DFT (PBE) gives a (100) thin film of CdPtHf4 (thickness ≈ 12 Å, indexed as {001} in the underlying tetragonal cell, Ta substituted for the outermost Hf) a work function Φ of 3.97 eV.

PBE+D3(BJ) gives a sheet of ZnSiS3 a DOS within ~0.4 eV of EF of 0.237 states/eV per atom.

DFT (PBE) gives Te substituting for S in Co3S4 (Fd-3m) (12.5% Te) a lattice constant a of 9.428 Å, an average distance from the dopant site to its 4 nearest neighbors of 2.497 Å and a relative change in volume per atom of 4.589 %.

PET-OMAD-S (machine-learned potential) gives a (001) slab of NaTl-type InNa (5.6 Å slab) a specific surface energy of 0.46 J m-2.

r2SCAN meta-GGA gives MgZn2Se3 (P3m1) a lattice constant a of 4.068 Å and a unit cell dimension c of 9.996 Å.

DFT (PBEsol) predicts that ordered NaZn0.5Hg0.5As (P-4m2, tetragonal) has a NaZnAs–NaHgAs mixing energy (P4/nmm endmembers as reference) of 28.73 meV per atom.

GFN1-xTB (tight binding) gives Al3Ga2InP6 (P31m, trigonal) a bulk modulus B of 71 GPa.

HSE06 hybrid DFT gives PbSi4C5 (R3m, rhombohedral) a computed largest Eg near the Fermi energy of 0.845 eV and a computed E_gap (HOMO-LUMO) of 0.845 eV.